First-principles data

## ordered Hf0.5Zr0.5O2 (Pc), vacancy–Si complex (VO–SiHf), on the O sublattice with 2 Hf and 1 Zr neighbours, average bond length 2.11 Å, total magnetization 1 μB for q = -1 and 0 μB for q = -2
HSE06 + one-dimensional multiphonon theory results
remark: it has rearranged away from the named sites; such values missed their lab check badly, and real capture can be far faster
σ_n (direct multiphonon, 300 K, q = -1): 2.3e-16 cm²
σ_n (direct multiphonon, 150 K, q = -1): 7.5e-17 cm²
σ_n (direct multiphonon, 450 K, q = -1): 3.4e-16 cm²
direct multiphonon electron capture coefficient at 300 K for the defect in charge state -1: 2e-09 cm³/s
activation energy of the electron capture cross-section near 300 K, charge state -1: 0.03 eV

## alpha-Al2O3, Y–Si complex (YAl–SiAl), minimum-energy configuration at every charge state
HSE06 results
remark: not checked against measurements
lowest principal value of the defect elastic dipole, q = -1, Fermi energy at the valence-band maximum (expansion positive): 29.2 eV
median eigenvalue of P_ij for q = -1 and E_F = E_v (positive = lattice expansion): 42.9 eV
most positive principal value of the elastic dipole tensor for charge state -1, Fermi level pinned at the VBM (positive for an expansive defect): 42.9 eV